Computed values

We ran DFT (PBEsol) on the band of the O-H stretch of weakly hydrogen-bonded OH bonded to Si (the higher in wavenumber of 2 such; 2 modes per cell) at the reacting site before the step O-H* + Hf(MeCp)2Me(OMe) → O-Hf(MeCp)2Me* + MeOH on α-cristobalite SiO<sub>2</sub>(101) slab bearing 4.9 single silanols (≡Si-OH) per square nanometer of surface (slab model with a cell area of 1.6 nm²) and found that its mean internuclear distance r of the bonds taking part in the stretch is 0.979 angstrom.